compound & system & theory & remark & result \\
\hline
bis(N,N'-diisopropylacetamidinato)cobalt adsorbed on hydroxylated α-Al2O3(0001), with 15.3 bridging OH per nm² & coverage 0.73 per nm², intact & r2SCAN+rVV10 & - & shortest nonbonded distance from adsorbate H to surface H 1.98 Å; largest change in Co-N bond length on adsorption 0.019 Å; largest change in C-N bond length on adsorption 0.010 Å \\
N2H4 adsorbed on 4H-SiC(0001), with one H on each top Si atom & coverage 1.02 per nm², intact & r2SCAN+rVV10 & - & shortest nonbonded distance from adsorbate H to surface H 2.25 Å; largest change in N-H bond length on adsorption 0.005 Å; largest change in N-N bond length on adsorption -0.002 Å \\
SiH3(NMe2) adsorbed on Si(111), with one H on each top Si atom & non-dissociative adsorption, θ = 0.87 nm⁻² & r2SCAN+rVV10 & - & shortest nonbonded distance from adsorbate H to surface H 2.38 Å \\
SiH2(NHtBu)2 adsorbed on β-Si3N4(0001) with 6.0 F and 6.0 NH per nm² & non-dissociative adsorption, θ = 0.67 nm⁻² & r2SCAN+rVV10 & - & shortest nonbonded distance from adsorbate H to surface H 1.83 Å \\
adsorbed H₂ on θ-phase TaN(0001) with every next-layer N site taken by NH & non-dissociative adsorption, θ = 1.12 nm⁻² & r2SCAN+rVV10 & an idealized termination & shortest nonbonded distance from adsorbate H to surface H 2.27 Å; largest change in H-H bond length on adsorption 0.004 Å \\
SiMe4 adsorbed on Si0.5Ge0.5(100)-(2×1), with one H on each dimer atom & non-dissociative adsorption, θ = 0.82 nm⁻² & r2SCAN+rVV10 & one random arrangement of the alloy & shortest nonbonded distance from adsorbate H to surface H 2.39 Å \\
SiMe4 adsorbed on Ge(100)-(2×1), with one H on each dimer atom & non-dissociative adsorption, θ = 0.78 nm⁻² & r2SCAN+rVV10 & - & shortest nonbonded distance from adsorbate H to surface H 2.34 Å \\
CoCp2 adsorbed on α-cristobalite SiO2(101) with 2.4 OSiMe3 and 2.4 OH per nm² & non-dissociative adsorption, θ = 0.61 nm⁻² & r2SCAN+rVV10 & distant slab atoms move, so it may depend on the cell's size; one of several forms of this termination & shortest nonbonded distance from adsorbate H to surface H 2.32 Å; largest change in Co-C bond length on adsorption 0.028 Å \\
Pt(MeCp)Me3 adsorbed on TiN(111), with a full layer of NH in the places of the next N & non-dissociative adsorption, θ = 1.08 nm⁻² & r2SCAN+rVV10 & an idealized termination & shortest nonbonded distance from adsorbate H to surface H 2.02 Å \\
HBr adsorbed on diamond(100)-(2×1), with one H on each dimer atom & coverage 0.99 per nm², intact & r2SCAN+rVV10 & - & shortest nonbonded distance from adsorbate H to surface H 2.18 Å; largest change in Br-H bond length on adsorption 0.005 Å \\
SiMe3(NMe2) adsorbed on GaN(0001), with NH2 on three in four of the top Ga atoms and NH3 on the rest & coverage 0.95 per nm², intact & r2SCAN+rVV10 & the slab has an unscreened polarization field & shortest nonbonded distance from adsorbate H to surface H 2.15 Å; largest change in Si-N bond length on adsorption 0.023 Å; largest change in C-N bond length on adsorption 0.012 Å \\